r2SCAN meta-GGA predicts that AlMn8NbHf2 [P3m1] has an energy of formation of -0.13 eV/atom.